First-principles data

crystal & system & method & ¹³C isotropic hyperfine parameter a$_{iso}$ [MHz] & dipolar part of the ¹³C hyperfine interaction, (A∥ − A$_{iso}$)/2 [MHz] & atomic spin population (Voronoi partitioning) [electrons] \\
\hline
4H-silicon carbide & Mg$_{\mathrm{Si}}$–F$_{\mathrm{i}}$ center, 4H polytype, charge +1, spin 1, on the quasi-cubic site of Si, about Cs symmetry, nucleus: C with 3 Si at 1.85 to 1.87 Å and 1 Mg at 2.12 Å, with the most spin, mean of 2 alike & DD-PBE0 on HSE06 geometries & 21.4 & 24.6 & 0.513 \\
cubic diamond (carbon) & N$_{\mathrm{C}}$–N$_{\mathrm{C}}$ center, charge +1, spin 1/2, about D3d symmetry, nucleus: C with 4 C at 1.53 to 1.54 Å, 3.74 Å from the atom with the most spin, mean of 6 alike & PBEsol on HSE06 geometries & 4.71 & 0.73 & 0.005 \\